Calculated properties

Crystal & Space group & Theory & Result \\
\hline
rhombohedral Fe₁₅Lu₈Mo₃V₂Zr₂ & #166 & DFT-r2SCAN & largest atomic moment 2.52 μB; magnetisation 0.00 T; size of the spin polarisation at Fermi level 0.00 % \\
Ta4N & R-3m & DFT-r2SCAN & energy of formation -0.34 eV/atom \\
monoclinic arsenic(V) oxide (As₂O₅) & #15 & diffusion Monte Carlo on cohesion (with LDA's fixed nodes, against r2SCAN+rVV10) & correction by diffusion Monte Carlo to the cohesive energy -0.06 eV per atom \\
rhombohedral Au₃P₃V₂ & #166 & r2SCAN+rVV10 & volume 15.5 Å³/atom \\